orthorhombic TiGeO4 (Cmmm) by PET-OMat-S (machine-learned potential) (remark: without LO-TO splitting) -> highest-frequency Γ mode without LO–TO splitting 771 cm-1
orthorhombic ZnTiO3 (Pna2_1), +3% biaxial strain in (001), no Poisson relaxation by PBE (remark: without LO-TO splitting) -> highest-frequency Γ mode without LO–TO splitting 752 cm-1
rhombohedral AsAlNP (R3m) by LDA (remark: without LO-TO splitting) -> highest-frequency Γ mode without LO–TO splitting 662 cm-1
Mn2Ir2SnSi (Pmn21) by PET-OMat-S (machine-learned potential) (remark: without LO-TO splitting) -> highest-frequency Γ mode without LO–TO splitting 352 cm-1